DFT results

## reaction Ir(C2H4)2(acac)* → Ir(C2H4)2* + acac* on Ir(111) precovered with 15.5 Zn per nm², 1.61 nm² cell, acac: acetylacetonate
harmonic transition-state theory on optB88-vdW//rev-vdW-DF2 results
remark: the same calculation in rev-vdW-DF2 missed its lab check on clean surfaces' barriers; the barrier may be far too high, as the path may not begin at the reactant's lowest pose; the saddle is mainly another motion than the bond's breaking; may be too fast, as any rise to the separated fragments isn't counted
log10(k$_f$/s⁻¹) at 200 °C: 5.7
log10(k$_f$/s⁻¹) at 300 °C: 6.8
log10(k$_f$/s⁻¹) at 400 °C: 7.6
log10 γ at 300 °C, γ = reaction probability per gas-surface collision: -2.6